ThGeO in #129 | r²SCAN | net magnetic moment μ: 0.0 μB per atom
PaV₂Si₂C in #123 | PBEsol | net magnetic moment μ: 0.0 μB per atom
BaSr(O₂)₂ in #12 | r²SCAN | net magnetic moment μ: 0.0 μB per atom
KTh2Te2Se in P-3m1 | PBEsol | net magnetic moment μ: 0.0 μB per atom
NbSbO5 in Cc | r²SCAN | net magnetic moment μ: 0.0 μB per atom
Zn₅O₄F₂ in #31 | r²SCAN | net magnetic moment μ: 0.0 μB per atom
Mg₃WN₄ in #121 | HSE06 | net magnetic moment μ: 0.0 μB per atom
Zr₃Sb in #86 | r²SCAN | net magnetic moment μ: 0.0 μB per atom
ZnB₄N₄ in #157 | r²SCAN | net magnetic moment μ: 0.0 μB per atom
Pt₂PbTe in #187 | r²SCAN | net magnetic moment μ: 0.0 μB per atom
Y₂AlO₄I in #57 | r²SCAN+rVV10 | net magnetic moment μ: 0.0 μB per atom
Sn₂Ge₉Si₄ in #20 | r²SCAN+rVV10 | net magnetic moment μ: 0.0 μB per atom
Hf₅Pb₂B₈ in #187 | r²SCAN | net magnetic moment μ: 0.0 μB per atom
CsRbBa₂Hf₂Ta₂O₁₂ in #38 | r²SCAN | net magnetic moment μ: 0.0 μB per atom
Ag₃BiRu₂(SO₄)₆ in #5 | r²SCAN+U | net magnetic moment μ: 0.0 μB per atom
Ti₂Ni₃Pd₃ in #194 | r²SCAN | net magnetic moment μ: 0.0 μB per atom